In<sub>2</sub>IrLa (010) surface (No. 63), slab: large by RPBE → N adsorption energy (RPBE) -0.27 eV, O adsorption energy (RPBE) -1.43 eV, RPBE adsorption energy difference E<sub>ads</sub>(N) − E<sub>ads</sub>(O) 1.16 eV
Be<sub>2</sub>GeSiN<sub>4</sub> (110) surface (No. 82) by r2SCAN+rVV10 → EA (semi-local DFT) 2.85 eV, semilocal ionization energy 6.85 eV